crystal, case, functional, remark, result
amorphous SiO2 with 4.1 OH per nm², "C atom (in a molecule with no bond to the surface; bonded to 3 H and C; 3.2 Å above the adsorbate-free surface's top heavy atom; one of 2 alike) of intact adsorbed GaEt3, coverage 0.69 per nm²", r2SCAN on r2SCAN+rVV10 geometries, "one small patch, and a learned potential made the glass; the surface is metastable, as it has a lower form", Bader atomic charge q(C) in the electronic ground state -0.02 e; atoms-in-molecules (AIM) charge on C with the core vacancy present and its charge counted -1.09 e; Bader electrons gained by the adsorbate upon core-hole creation (overestimates the charge transfer) 0.04; max–min spread in initial-state C 1s chemical shifts among like atoms 0.20 eV
reaction of the F⁻ anion with Ge(OH)2F–SiH3 (model compound for SiGe) that cleaves the Ge–Si linkage in water, "3 additional explicit water molecules, 1 M etchant, associative pathway, not the lowest path found", r2SCAN-D4/SMD//B3LYP-D4, this method missed its lab check; ωB97M-V's barriers for Ge and SiGe are far above those from measured etch rates, ΔG‡ at 25 °C (maximum rise in G from the reactants or any prior minimum) 152.0 kJ/mol
c-indium(III) oxide, "Al–H complex (Al_In–H_i), charge +1, C1 symmetry, local vibrational mode: the 3rd highest of 4, a bend or wag of H across its bond to O", r2SCAN, -, Δω_harm (¹⁶O → ¹⁸O at an O site 0.98 Å from the defect H) -1.3 cm^-1
amorphous 5:1:6 indium-gallium-zinc oxide, "11 non-hydroxyl O atoms (those within 4 Å of the defect) at interstitial H (charge -1; as a hydroxyl; nearest metals Zn at 2.1 Å, In at 2.4 Å, Zn at 2.5 Å, Zn at 2.6 Å and Zn at 2.9 Å)", r2SCAN, "not checked against measurements; a learned potential made the glass; the structure isn't a minimum in HSE06; it may ionize in a larger cell; metals trap two of the electrons, and in HSE06 such forms are almost never as stable as charge +1; includes a lasting rearrangement of the glass; without the cell's charged background, about 0.2 eV higher per unit of positive charge", mean initial-state ΔEB(O 1s) relative to the same atoms with no defect 0.10 eV